formula, symmetry, system, functional, longitudinal speed of sound in a polycrystal [km/s], transverse speed of sound in a polycrystal [km/s], elastic Debye temperature [K], observed
ZnO, F-43m, -, vdW-DF-C09, 5.614, 2.024, 300.6, "ZnO (P63mc): Debye temperature 416 K; ZnO (zincite, P63mc): longitudinal speed of sound 6.4 km/s, transverse speed of sound 2.95 km/s"
AlP (aluminum phosphide), Pa-3, cell parameters taken from AlAs, MACE-MPA-0 (machine-learned potential), 6.770, 4.153, 488.4, unstrained AlP (F-43m): Debye temperature 687 K (300 K)
B2 RhFe, -, -, MACE-MPA-0 (machine-learned potential), 5.377, 2.492, 349.1, -
rock-salt silicon carbide, -, -, PET-MAD-S 1.6 (machine-learned potential), 12.04, 7.875, 1274, "SiC (3C, F-43m): Debye temperature 1200 K (300 K); SiC (P63mc): longitudinal speed of sound 12.03 km/s (ceramic, pressureless sintered Regular Hexoloy, residual porosity, density 3.152 g/cm3, ultrasonic), transverse speed of sound 7.62 km/s (ceramic, pressureless sintered Regular Hexoloy, residual porosity, density 3.152 g/cm3, ultrasonic)"
L12 PdNi3, Pm-3m, -, EAM (force field), 4.965, 2.533, 368.9, -
zinc-blende CdTe, F-43m, -, PET-OMAD-S (machine-learned potential), 3.183, 1.528, 157.5, "longitudinal speed of sound 3.35 km/s (zincblende), transverse speed of sound 1.7 km/s (zincblende, 300 K), Debye temperature 164 K (from elastic constants)"
cobalt triantimonide skutterudite, -, -, DFT (PBE), 4.667, 2.789, 320.2, "longitudinal speed of sound 4.65 km/s (skutterudite, 298 K, 95% dense), transverse speed of sound 2.64 km/s (skutterudite, 298 K, 99.5% dense), Debye temperature 307 K (skutterudite, 298 K, from elastic constants, 99.5% dense)"
Sr2TaSnO6, Fm-3m, -, MACE-MPA-0 (machine-learned potential), 5.364, 3.066, 423.8, -
cubic Laves phase Au2Na, -, cell parameters taken from Au2Bi, PET-MAD-S 1.6 (machine-learned potential), 2.787, 1.370, 164.4, -
cubic titanium disulfide, Fd-3m, -, DFT (LDA), 5.670, 3.256, 411.3, "TiS2 (P-3m1): Debye temperature 234 K (calorimetric, from T^3 term below 7 K, low-temperature heat capacity)"
CaNb2O6 (calcium metaniobate), Fm-3m, -, SevenNet-0 (machine-learned potential), 8.585, 4.670, 641.3, -
B3PAsSb, Cm, -, DFT (PBEsol), 7.601, 4.844, 656.2, -
BaSrPb2O6, Fm-3m, on the lattice of BaSrTi2O6, MACE-MPA-0 (machine-learned potential), 6.825, 3.307, 474.3, -
rock-salt SnTe, Fm-3m, -, PET-OMat-S (machine-learned potential), 3.321, 1.840, 190.6, "longitudinal speed of sound 3005 m/s, or 3.005 km/s, transverse speed of sound 1838 m/s, or 1.838 km/s, Debye temperature 132 K (cubic)"
ordered Ga0.5Al1.5NP, Pm, -, DFT (PBE), 7.964, 4.503, 601.9, -
half-Heusler YAuSn, F-43m, -, MACE-MPA-0 (machine-learned potential), 3.914, 2.063, 233.0, -